First-principles data

crystal; system; theory; remark; Hf 4f7/2 BE (vs. E_vac of the adsorbate-free surface, one-point calibration to experiment) [eV]
pristine monoclinic HfO2(001); "surface Hf atom (bonded to 4 O and 2 H; 0.9 Å below the adsorbate-free surface's top heavy atom) beside reacted SiH4 (split into SiH3 (on Hf and O) and H (on Hf)), coverage 0.95 per nm²"; PBEsol ΔSCF on r²SCAN+rVV10 geometries; "its lab check passed, but had no case like this; the surface is metastable, as it has a lower form; its calibration, in a metal, may not carry over; other products may be lower; less sure for a transition metal in a compound"; 21.66